Ni₃Au₄ (I4/mmm); r²SCAN; DOS near EF (about ±0.2 eV): 0.750 states/eV per atom; spin polarisation in the vicinity of the Fermi level: -31.14 %; maximum site-projected spin moment: 0.668 Bohr magnetons
BeAs2 (C2/c), +1.6% biaxial strain in the (001) plane, other dimensions held; GGA-PBEsol (remark: doubtful: the gap is so narrow that the bands may be inverted); directionally averaged hole effective mass (harmonic mean): 0.139 m_0
alpha-quartz GeO₂ (P3₁21), -3% uniaxial strain along [0001], other dimensions held; GGA-PBEsol; calculated E_gap: 3.37 eV; vs experimental value: unstrained GeO2 (hexagonal, quartz type, P3121): band gap 6.6 eV
C₄H₅BrAtN₃ (P1̄); r2SCAN+D3(BJ); atomic volume: 14.3 Å³ per atom